Calculated properties

27R-SiC in R3m, -3% uniaxial strain along [1-100] by MACE-MPA-0 (machine-learned potential) => wavenumber of the lowest-lying optical phonon at the Brillouin zone centre (negative if imaginary) 91.27 cm⁻¹
Al3BP3As in Pmm2 by r2SCAN meta-GGA => wavenumber of the lowest-lying optical phonon at the Brillouin zone centre (negative if imaginary) 101.1 cm⁻¹
WNb2Mo3 in No. 123 by PET-OMAD-S (machine-learned potential) => wavenumber of the lowest-lying optical phonon at the Brillouin zone centre (negative if imaginary) 85.10 cm⁻¹
TaSc2Ru3 in No. 123 by PET-MAD-S 1.6 (machine-learned potential) => wavenumber of the lowest-lying optical phonon at the Brillouin zone centre (negative if imaginary) 84.27 cm⁻¹
Sc2HfCu in P4/mmm, -1% uniaxial strain along [001] by HSE06 hybrid DFT => wavenumber of the lowest-lying optical phonon at the Brillouin zone centre (negative if imaginary) 59.33 cm⁻¹
Ti4Cr4C3N in No. 107 by r2SCAN meta-GGA => wavenumber of the lowest-lying optical phonon at the Brillouin zone centre (negative if imaginary) 191.9 cm⁻¹
AgCuAl2S4 in I-42m by r2SCAN meta-GGA => wavenumber of the lowest-lying optical phonon at the Brillouin zone centre (negative if imaginary) 71.03 cm⁻¹
VSnS3Se in No. 6 by rVV10 => wavenumber of the lowest-lying optical phonon at the Brillouin zone centre (negative if imaginary) -104.1 cm⁻¹